ordered Ta0.2Nb0.8 (space group I4/mmm, No. 139) | mBEEF | D(E) averaged from about 0.2 eV below to about 0.2 eV above EF: 1.440 states/eV per atom
Al2AgTi (space group P4/mmm, No. 123) | r²SCAN | Debye temperature ΘD from the average sound velocity: 420.2 K